First-principles data

Compound; Space group; Theory; Remark; Alloy formation enthalpy from the Fm-3m parent compounds Pb2TiSnO6 and Sr2TiSnO6 [meV atom⁻¹]
SrPbTiSnO6; F-43m, No. 216; PBEsol; doubtful: it includes the strain energy of another functional's geometry; -1.114